DFT results

PBE+D3(BJ) run on BiVS₄ in P2/m, +1.5% uniaxial strain along [010], other dimensions held finished: mean distance to the nearest neighbour = 2.423 Å, shortest distance from Bi to its first shell of neighbours = 2.723 Å, longest distance from Bi to its first shell of neighbours = 2.728 Å
DFT-LDA run on HfZrN₂Cl₂, two-dimensional (2D) nanosheet finished: mean distance to the nearest neighbour = 2.298 Å, height between the outermost atoms = 6.127 Å, lattice constant a = 3.544 Å, mean distance from the Cl site to its 12 nearest neighbours = 3.203 Å
DFT (PBEsol) run on HfTi₃O₈ in C2/m, +0.75% shear strain between [100] and [010] finished: mean distance to the nearest neighbour = 1.957 Å, shortest distance from Ti to its first shell of neighbours = 1.935 Å, longest distance from Ti to its first shell of neighbours = 2.013 Å
r2SCAN meta-GGA run on Zr₂CSn MAX phase, +1.5% biaxial strain in the (0001) plane, other dimensions held finished: mean distance to the nearest neighbour = 2.533 Å, shortest distance from Zr to its first shell of neighbours = 2.335 Å, longest distance from Zr to its first shell of neighbours = 2.335 Å
DFT (PBEsol) run on ZrSe2, sheet finished: mean distance to the nearest neighbour = 2.674 Å, height between the outermost atoms = 3.157 Å, lattice constant a = 3.739 Å, mean distance from the Zr site to its 6 nearest neighbours = 2.674 Å
rev-vdW-DF2 run on AuAlTeSe in P4/nmm, -1.5% biaxial strain in the (001) plane, other dimensions held finished: mean distance to the nearest neighbour = 2.607 Å, shortest distance from Au to its first shell of neighbours = 2.665 Å, longest distance from Au to its first shell of neighbours = 2.665 Å
DFT (PBEsol) run on HfZrVSe₆, two-dimensional (2D) nanosheet, +0.5% biaxial strain in its plane finished: mean distance to the nearest neighbour = 2.675 Å, height between the outermost atoms = 10.69 Å, shortest distance from Se to its first shell of neighbours = 2.578 Å, longest distance from Se to its first shell of neighbours = 2.970 Å
DFT (PBEsol) run on Pb₃Ge₂Te₅ in R3̄m, +2% biaxial strain in the (10-10) plane, other dimensions held finished: mean distance to the nearest neighbour = 3.092 Å, shortest distance from Pb to its first shell of neighbours = 3.216 Å, longest distance from Pb to its first shell of neighbours = 3.264 Å
DFT (PBEsol) run on In2NP in P3m1, +2.25% shear strain between [11-20] and [0001] finished: mean distance to the nearest neighbour = 2.265 Å, shortest distance from In to its first shell of neighbours = 2.164 Å, longest distance from In to its first shell of neighbours = 2.550 Å
PBE+D3(BJ) run on SnSSe in P63mc, +1.6% biaxial strain in the (0001) plane, other dimensions held finished: mean distance to the nearest neighbour = 2.662 Å, shortest distance from Sn to its first shell of neighbours = 2.633 Å, longest distance from Sn to its first shell of neighbours = 2.719 Å
DFT (PBEsol) run on MnFeCr₄S₈ in F4̄3m, -3% uniaxial strain along [110], other dimensions held (remark: not the ground state) finished: mean distance to the nearest neighbour = 2.292 Å, shortest distance from Mn to its first shell of neighbours = 2.284 Å, longest distance from Mn to its first shell of neighbours = 2.289 Å
DFT (PBEsol) run on HgCdSb in F-43m, on the lattice of AgCdSb finished: mean distance to the nearest neighbour = 2.831 Å, mean distance from the Hg site to its 8 nearest neighbours = 2.831 Å